Simulation summary

α-cristobalite SiO₂(101) slab with 4.9 single Si–OH groups per square nanometer of surface, reaction O-Sn(iPr)(NMe2)2* + H2O → O-Sn(iPr)(NMe2)(OH)* + HNMe2 (co-reactant's ligand exchange; following O-H* + Sn(iPr)(NMe2)3 → O-Sn(iPr)(NMe2)2* + HNMe2; the grafted Sn is bonded to one O of the surface), 1.63 nm² cell
functional: transition-state theory on HSE06-D3(BJ)//r2SCAN+rVV10
remark: r2SCAN+rVV10 missed its lab check on barriers; the products lie above the transition state
log10 reaction rate (s⁻¹ per free site, from the gas, 1 Torr, 400 °C): 4.7
decadic logarithm of the unimolecular rate constant (s⁻¹) for reaction of the adsorbed complex at 100 °C: 10.1
decadic logarithm of the unimolecular rate constant (s⁻¹) for reaction of the adsorbed complex at 200 °C: 10.5
decadic logarithm of the unimolecular rate constant (s⁻¹) for reaction of the adsorbed complex at 300 °C: 10.8
decadic logarithm of the unimolecular rate constant (s⁻¹) for reaction of the adsorbed complex at 400 °C: 11.0

clean (110) surface of InP, etch step *InF + HF(g) → *InF-F + H (on 1 P), where F is shared with In (HF splitting its H-F bond; once the site has reacted with 1 HF), 1.47 nm² cell
functional: transition-state theory on rev-vdW-DF2//r2SCAN+rVV10
remark: not checked against measurements; a barrierless path may exist; a higher saddle may lie on the way; a lower path may exist
common logarithm of the elementary-step rate constant in s⁻¹ at 25 °C, referenced to the adsorbed state: 3.9
common logarithm of the elementary-step rate constant in s⁻¹ at 250 °C, referenced to the adsorbed state: 8.1
common logarithm of the elementary-step rate constant in s⁻¹ at 600 °C, referenced to the adsorbed state: 10.4

gaseous ZrF4(AsH3), name: (arsine)tetrafluorozirconium
functional: binary-encounter-Bethe (BEB) theory on G0W0 levels//ωB97X-D3(BJ)
remark: not checked against measurements
maximum total ionisation cross section by electron impact: 12.9 Å²
energy of the electron-impact ionisation cross-section maximum: 96 eV

indium- and yttrium-codoped wurtzite AlN, with 16.7% and 16.7% of cation sites occupied, respectively, stress-free, one quasi-random Al32In8Y8N48 cell, uniform polarization reversal through the layered hexagonal structure
functional: r2SCAN meta-GGA
remark: not checked against measurements
polarisation switching barrier: 267.7 meV per formula unit
E_reversed − E_initial (dopants fixed in place): 0.0 meV per formula unit
switched charge density along c divided by two (Ps): 116.7 μC cm⁻²

amorphous InGaZnO4 with 6.9 OH per nm², band of the bend of OH bonded to Ga (mixed with the bend of OH bonded to two Zn; one mode per cell) at the reacting site before the step O-SiH2(NEt2)* + H2O → O-SiH2(OH)* + HNEt2 (earlier: SiH2(NEt2)2 binds at O-H and loses NEt2 as HNEt2), 1.2 nm² cell
functional: DFT (PBEsol)
remark: such values missed their lab check in r2SCAN+rVV10; one small patch, and a learned potential made the glass
harm. freq.: 830 cm⁻¹

2H-MoTe₂:As (P63/mmc, [As] = 2.6×10²⁰ cm⁻³, 1% of Te sites), bulk layered crystal, periodic array of neutral dopants, at the undoped r2SCAN+rVV10 lattice, no spin-orbit coupling
functional: TASK on r2SCAN+rVV10 geometries
remark: not checked against measurements
total magnetization per dopant atom: 0.15 μB
local magnetization on As: 0.01 μB
magnetization on the sites adjacent to As: 0.05 μB

beta-Si3N4 (P63/m), Tc on Si's site, net spin 2 μB at charge -5 and 1 μB at charge -6
functional: HSE06 hybrid DFT
remark: an unsure charge correction; such values missed their lab check
full width at half maximum of the emission band at 0 K for hole capture at charge -6: 0.53 eV

amorphous indium-gallium oxide (1:2 In:Ga), nearest metal to an H on metal at interstitial H (charge -1)
functional: r2SCAN meta-GGA
remark: such values missed their lab check, which had only other elements; a learned potential made the glass; some sites include a lasting rearrangement of the glass; most sites probably have a lower form
mean abs(C_Q) of ¹¹⁵In over 10 sites where the atom is In: 278 MHz
minimum magnitude of the ¹¹⁵In quadrupolar coupling constant C_Q over 10 In sites: 205 MHz
unsigned quadrupolar coupling C_Q of the ¹¹⁵In nucleus, greatest value among 10 sites where the species is In: 397 MHz
1σ width of the distribution of indium-115 quadrupolar coupling (C_Q) magnitudes over 10 In sites: 64 MHz
mean magnitude of the nuclear quadrupole coupling constant C_Q of ¹¹⁵In over the 3 sites bonded to 4 O and 1 H: 243 MHz
mean magnitude of the nuclear quadrupole coupling constant C_Q of ¹¹⁵In over the 6 sites bonded to 5 O and 1 H: 275 MHz